[AM05] Pd₂CoTi₃ [#123], neutral vacant palladium site (Vac_Pd), simulation box of 24 atoms (remark: doubtful): net spin moment of the cell = 0.364 μB